1. alpha-aluminum(III) oxide, C–F defect pair (C_O–F_O), charge 0, spin 1/2, about C1 symmetry, nucleus: Al with 4 O at 1.82 to 2.08 Å and 1 C at 1.97 Å, 1.97 Å from the atom with the most spin: DD-PBE0 on HSE06 geometries quadrupole coupling constant CQ(²⁷Al) -11.8 MHz, net spin within the atom's Voronoi cell 0.041 electrons
2. wurtzite aluminium nitride (P63mc, No. 186), Ge–vacancy defect pair (Ge_Al–V_N), charge -1, spin 1/2, about Cs symmetry, nucleus: Al with 3 N at 1.94 to 1.98 Å, with the most spin: DD-PBE0 on HSE06 geometries (remark: this charge is never the stable one) quadrupole coupling constant CQ(²⁷Al) 5.40 MHz, net spin within the atom's Voronoi cell 0.182 electrons
3. cubic yttrium sesquioxide (Ia-3, No. 206), Al–Ge defect pair (Al_Y–Ge_Y), charge 0, spin 1/2, on the Y site with 6 O at a mean 2.28 Å and the Y site with 6 O at a mean 2.28 Å, about C1 symmetry, nucleus: Al with 4 O at 1.82 to 1.89 Å, part of the defect, 3.87 Å from the atom with the most spin: DFT-HSE06 (remark: this charge is never the stable one) quadrupole coupling constant CQ(²⁷Al) -5.66 MHz, asymmetry parameter of the electric-field-gradient (EFG) tensor 0.40, net spin within the atom's Voronoi cell 0.000 electrons